| Compound | Theory | Remark | Result |
|---|---|---|---|
| single Au adatom at an A step (with a square microfacet) of Zn(0001) | transition-state theory on PBEsol with r2SCAN+rVV10's prefactor | the same calculation in r2SCAN+rVV10 missed its lab check on barriers; only a scale, as the barrier is under 3 kT | rate constant k(25 °C) per path for descent of the step by hopping 1.5e+11 s⁻¹; rate constant k(100 °C) per path for descent of the step by hopping 2.3e+11 s⁻¹; rate constant k(250 °C) per path for descent of the step by hopping 3.6e+11 s⁻¹; rate constant k(400 °C) per path for descent of the step by hopping 4.7e+11 s⁻¹ |
| single Mg adatom at an A step (with a square microfacet) of Os(0001) | transition-state theory on r2SCAN+rVV10 | this method missed its lab check on barriers; only a scale, as the barrier is under 3 kT | rate constant k(250 °C) per path for descent of the step by hopping 1.5e+11 s⁻¹; rate constant k(400 °C) per path for descent of the step by hopping 2.9e+11 s⁻¹ |